Calculated properties

harmonic transition-state theory on rev-vdW-DF2 run on the reaction SiH3SiH2* → SiH3* + SiH2* on Mo(110) (remark: this method missed its lab check on barriers; the saddle is mainly another motion than the bond's breaking; further bonds break past the saddle) finished: log10 k_fwd (s⁻¹) at 200 °C = 9.3, log10 k_fwd (s⁻¹) at 300 °C = 9.8, log10 k_fwd (s⁻¹) at 400 °C = 10.1, base-10 logarithm of the per-site reverse rate constant in s⁻¹ at 300 °C and unit coverages = -5.0
harmonic transition-state theory on r²SCAN+rVV10//rev-vdW-DF2 run on reaction Ru(C6H6)(chd)* → Ru(cyclo[CCHCHCHCHCH])(chd)* + H* on Ru(0001) precovered with 5.0 O per nm², 1.59 nm² cell, chd: 1,3-cyclohexadiene (remark: the same calculation in rev-vdW-DF2 missed its lab check on clean surfaces' barriers; may be too fast, as any rise to the separated fragments isn't counted) finished: log10 k_fwd (s⁻¹) at 200 °C = 7.7, log10 k_fwd (s⁻¹) at 300 °C = 8.6, log10 k_fwd (s⁻¹) at 400 °C = 9.3
harmonic transition-state theory on rev-vdW-DF2 run on elementary step CH2C(O)CHC(C)O* + O* → CHC(O)CHC(C)O* + OH* on Rh(211) (remark: this method missed its lab check on barriers) finished: log10 of the site-normalized forward rate constant in s⁻¹ at unit coverages, 200 °C = -4.1, log10 of the site-normalized forward rate constant in s⁻¹ at unit coverages, 300 °C = -1.1, log10 of the site-normalized forward rate constant in s⁻¹ at unit coverages, 400 °C = 1.0, base-10 logarithm of the per-site reverse rate constant in s⁻¹ at 300 °C and unit coverages = -0.9
harmonic transition-state theory on optB88-vdW//rev-vdW-DF2 run on SiOC(CH3)(CHC(CH3)(O))(a) fragmentation to acac(a) + Si(a) on (111)-oriented nickel, acac: acetylacetonate (remark: the same calculation in rev-vdW-DF2 missed its lab check on barriers) finished: log10 k_fwd (s⁻¹) at 200 °C = 6.4, log10 k_fwd (s⁻¹) at 300 °C = 7.6, log10 k_fwd (s⁻¹) at 400 °C = 8.4, base-10 logarithm of the per-site reverse rate constant in s⁻¹ at 300 °C and unit coverages = 10.4
harmonic transition-state theory on RPBE//rev-vdW-DF2 run on the reaction C2H5* → CH3CH* + H* on Si-terminated MnP-type RhSi(011) (axes b < a < c) finished: log10 k_fwd (s⁻¹) at 200 °C = -0.7, log10 k_fwd (s⁻¹) at 300 °C = 1.6, log10 k_fwd (s⁻¹) at 400 °C = 3.2, base-10 logarithm of the per-site reverse rate constant in s⁻¹ at 300 °C and unit coverages = 8.9
harmonic transition-state theory on r²SCAN+rVV10//rev-vdW-DF2 run on H atom transfer from adsorbed CH3 to the Al-terminated Al3Ta(110) surface, leaving CH2* (remark: the same calculation in rev-vdW-DF2 missed its lab check on barriers) finished: log10 k_fwd (s⁻¹) at 200 °C = -2.1, log10 k_fwd (s⁻¹) at 300 °C = 0.3, log10 k_fwd (s⁻¹) at 400 °C = 2.1, base-10 logarithm of the per-site reverse rate constant in s⁻¹ at 300 °C and unit coverages = 6.1
harmonic transition-state theory on optB88-vdW//rev-vdW-DF2 run on the reaction CCHCHCHCHC* → CCHCHCCHC* + H* on Si-terminated C54-TiSi2(111) (remark: the same calculation in rev-vdW-DF2 missed its lab check on barriers; the surface itself rearranges; the barrier may be far too high, as the path may not begin at the reactant's lowest pose) finished: log10 k_fwd (s⁻¹) at 200 °C = 0.2, log10 k_fwd (s⁻¹) at 300 °C = 2.4, log10 k_fwd (s⁻¹) at 400 °C = 3.9, base-10 logarithm of the per-site reverse rate constant in s⁻¹ at 300 °C and unit coverages = 1.8
harmonic transition-state theory on r²SCAN+rVV10//rev-vdW-DF2 run on Ir(111)-mediated conversion of Ir(cyclo[C(CH2)CHCHCHCH])(1,3-CHD)* to Ir(1,3-CHD)* and cyclo[C(CH2)CHCHCHCH]*, chd: 1,3-cyclohexadiene (remark: the same calculation in rev-vdW-DF2 missed its lab check on barriers) finished: log10 k_fwd (s⁻¹) at 200 °C = 9.9, log10 k_fwd (s⁻¹) at 300 °C = 10.5, log10 k_fwd (s⁻¹) at 400 °C = 11.0, base-10 logarithm of the per-site reverse rate constant in s⁻¹ at 300 °C and unit coverages = 3.3
harmonic transition-state theory on RPBE//rev-vdW-DF2 run on Langmuir–Hinshelwood step SiCH3* + H* → CH4* + Si* on Si-terminated Mo3Si(110) finished: log10 of the site-normalized forward rate constant in s⁻¹ at unit coverages, 200 °C = -5.9, log10 of the site-normalized forward rate constant in s⁻¹ at unit coverages, 300 °C = -2.6, log10 of the site-normalized forward rate constant in s⁻¹ at unit coverages, 400 °C = -0.2, base-10 logarithm of the per-site reverse rate constant in s⁻¹ at 300 °C and unit coverages = -6.4
harmonic transition-state theory on RPBE//rev-vdW-DF2 run on the reaction Ti(Cp)* → Ti* + (Cp)* on Al-terminated Al3Ti(110) finished: log10 k_fwd (s⁻¹) at 200 °C = -13.6, log10 k_fwd (s⁻¹) at 300 °C = -9.0, log10 k_fwd (s⁻¹) at 400 °C = -5.7, base-10 logarithm of the per-site reverse rate constant in s⁻¹ at 300 °C and unit coverages = 9.0
harmonic transition-state theory on RPBE//rev-vdW-DF2 run on decomposition of adsorbed CH2C(CH)CH2 to adsorbed CH2C(C)CH2 and adsorbed H on the nitrogen-terminated (10-11) face of ε-TaN finished: log10 k_fwd (s⁻¹) at 200 °C = 6.0, log10 k_fwd (s⁻¹) at 300 °C = 7.2, log10 k_fwd (s⁻¹) at 400 °C = 8.2, base-10 logarithm of the per-site reverse rate constant in s⁻¹ at 300 °C and unit coverages = 3.9
harmonic transition-state theory on r²SCAN+rVV10//rev-vdW-DF2 run on step Al(N(CH3)2)L* → AlL* + N(CH3)2* (L = N,N'-dimethylacetamidinate) on Al/Ir-terminated IrAl(110), Me-amd: N,N'-dimethylacetamidinate (remark: the same calculation in rev-vdW-DF2 missed its lab check on barriers) finished: log10 k_fwd (s⁻¹) at 200 °C = 2.1, log10 k_fwd (s⁻¹) at 300 °C = 4.1, log10 k_fwd (s⁻¹) at 400 °C = 5.5, base-10 logarithm of the per-site reverse rate constant in s⁻¹ at 300 °C and unit coverages = 6.0
harmonic transition-state theory on optB88-vdW//rev-vdW-DF2 run on surface reaction SiCl3N(C(CH3)(NCH3))(CH3)(ads) → SiCl2N(C(CH3)(NCH3))(CH3)(ads) + Cl(ads) on NiSi(111) (Ni/Si termination) (remark: the same calculation in rev-vdW-DF2 missed its lab check on barriers; a lower, chelated state may have been missed) finished: log10 k_fwd (s⁻¹) at 200 °C = 4.8, log10 k_fwd (s⁻¹) at 300 °C = 6.4, log10 k_fwd (s⁻¹) at 400 °C = 7.4